Calculated properties

Calculations on B-for-Hf substitution in amorphous Hf41Si11N48 (averaged over sites) with r2SCAN (remark: not checked against measurements; a learned potential made the glass; sites were chosen for an easy hop of the host's atom) yield a hopping barrier to a neighbouring vacant Hf site of 1.41 eV.